Simulation summary

Task: estimate the r²SCAN result for Pd segregant at the Σ11 (113)[1$\bar{1}$0] STGB in fcc Cu (one solute per 0.85 nm² of GB, occupying the most loosely packed Cu site) (remark: this method missed its lab check).
Answer: segregation energy from a substitutional site in bulk Cu (negative if bound) -0.13 eV